Calculated properties

Fe4CoPt5 (P4/mmm), -1.5% uniaxial strain along [100] | PET-OMat-S (machine-learned potential) | energy relative to the unstrained cell 4.086 meV/atom | uniaxial stress, positive in tension -6.995 GPa